argutite (germanium oxide), cerium replacing germanium | r2SCAN with HSE06 band edges (remark: not checked against measurements) | maximum stable charge state, q_max: 1 e | lowest charge state that is stable: 0.00 e
Σ11 (113)[1-10] symmetric tilt grain boundary in CsCl-type NiAl | LAK + Landauer transport (remark: the same calculation in r2SCAN missed its lab check on pure metals' clean boundaries) | specific resistance (resistance × area): 0.531 fΩ m² | average electron reflection coefficient: 35.0 % | Landauer conductance per unit cross-sectional area: 0.6599 ×10¹⁵ S/m²
dissociation of gas-phase C₂H₅Cl on electron capture into neutral H and a loose fragment complex of overall formula CH₂ClCH₂⁻, parent molecule: chloroethane | B2GP-PLYP-D3(BJ)//ωB97X-D3(BJ) (remark: not checked against measurements) | thermochemical threshold at 0 K: 1.29 eV
rock-salt ZrN in Fm-3m, H on N's site | RPBE (remark: not checked against measurements) | V_rel: 0.0 Å3 | strain derivative of the formation energy under tensile biaxial strain in the (001) plane: -1 meV/% | strain derivative of the defect formation energy under uniaxial tension along [100]: 0 meV/%